Compound, Case, Functional, Remark, Ionization potential [eV]
MoTe2 (molybdenum ditelluride), "two-dimensional crystal, untwisted bilayer, Te facing a hollow of the other layer", rev-vdW-DF2, doubtful, 5.01
MoS2 (molybdenum disulfide), "two-dimensional crystal, bilayer, parallel stacking, S over S", LDA, -, 5.77
Bi2SeTe2, "two-dimensional crystal, bilayer, parallel stacking, Te over Te", LDA, doubtful, 5.80
GaInSSe, "two-dimensional crystal, untwisted bilayer, Se facing a hollow of the other layer", HSE06@PBE, doubtful, 6.31
InGaS2, sheet, PBEsol+D3(BJ), doubtful, 6.44